Calculated properties

formula  functional  binding of CO2 [kJ/mol]  density [g/cm³]  largest sphere that passes [Å]
K at the Al site of silica chabazite containing 0 Ge  Ours   (PBE-D3)  39.8  1.56  3.3